Calculated properties

PBEsol predicts that the band of the Si-O stretch of OH bonded to Si (mixed with the Si-O stretch of O bonded to Ru and Si; the higher in wavenumber of 2 such; one mode per cell) at the reacting site before the step O-H* + O-Ru(EtCp)* → (O)2Ru* + EtCpH (earlier: Ru(EtCp)(dmpd) binds at O-H and loses dmpd as Hdmpd; dmpd = 2,4-dimethylpentadienyl) on amorphous SiO2 slab bearing 4.1 OH per square nanometer of surface (simulation cell of 1.5 nm²) (remark: not checked against measurements; one small patch, and a learned potential made the glass; rough, from few k-points) has an infrared intensity (per cell, summed over both in-plane directions) of 40 km/mol.

r2SCAN predicts that a Ga atom (with a share of the trapped electrons; neighbours O at 1.89, 1.89 and 1.99 Å; nearest metal Ga at 2.43 Å; 1.57 Å from the defect) at an O vacancy (charge 0; the missing O was bonded to 3 Ga; nearest metals Ga at 1.5 Å, Ga at 1.6 Å, Ga at 2.6 Å, Ga at 3.5 Å and Zn at 3.5 Å) in a-InGaZnO (In:Ga:Zn = 1:4:1) (remark: such values missed their lab check; a learned potential made the glass) has a quadrupole coupling C_Q of ⁷¹Ga of -22.1 MHz and a field-gradient asymmetry η of 0.81.

DD-RSH-CAM predicts that gadolinium on the germanium site in rutile GeO2 (remark: this method missed its lab check on levels) has an emission width at 300 K (electron capture at charge 0) of 0.79 eV.

PBEsol ΔSCF on r²SCAN geometries gives Al_Hf–Y_Hf in ordered Hf0.5Zr0.5O2 (space group Pc, no. 7) (polar orthorhombic phase, Hf and Zr in alternate (001) planes, charge -2, atom: O with 1 Al at 2.00 Å, 2 Zr at 2.08 to 2.22 Å and 1 Y at 2.45 Å, 2.0 Å from the defect) (remark: such values missed their lab check) a core-level O 1s binding-energy shift (relative to the same site in the perfect crystal) of -0.68 eV and a core-level O 1s binding-energy shift (relative to the mean over O's sites in the perfect crystal) of -0.45 eV.